First-principles data

* CuZn (space group Pm-3m), stretched along [100], otherwise unconstrained: r2SCAN initial modulus of elasticity 24 GPa
* titanium diboride (space group P6/mmm), AlB2-type crystal, [0001] tensile test, cell otherwise free to relax: r2SCAN initial modulus of elasticity 439 GPa
* platinum dialuminide (space group Fm-3m), fluorite phase, compressive loading parallel to [110], uniaxial stress condition: r2SCAN initial modulus of elasticity 124 GPa
* tantalum carbide (space group Fm-3m), stretched along [110], otherwise unconstrained: r2SCAN initial modulus of elasticity 531 GPa
* tantalum nitride (space group P-62m), ε-phase, tensile loading axis [0001], lateral and shear stresses relaxed: r2SCAN initial modulus of elasticity 618 GPa